First-principles data

formula & symmetry & system & method & result \\
\hline
α-MoO3 & No. 62 & for T = 600 K & r2SCAN+rVV10 & heat-carrier mean free path (median) 5.2 nm; median group speed of heat-conducting phonon modes 3.3 km s⁻¹; median lifetime of heat-carrying phonons 1.7 ps \\
4H-BaSrMn2O6 & - & for T = 300 K & r2SCAN+U & κ_ph ∥ a 4.6 W m-1 K-1; lattice thermal conductivity along the b axis 4.6 W m-1 K-1; κ_L along c 5.0 W m-1 K-1 \\